Calculated properties

[optB88-vdW] H2Se on clean C54-TiSi2(001), 0.64 intact molecules per nm² (remark: the thin slab distorts; the surface is metastable, as it has a lower form; at best metastable, as a reacted form is lower in r2SCAN+rVV10): shortest bond from adsorbate Se to surface Ti = 2.73 angstrom